DFT results

Ag2B2SeTe3 (C2), biaxially strained by +3% in the (001) plane, cell otherwise fixed
functional: r2SCAN0
calculated band gap: 2.67 eV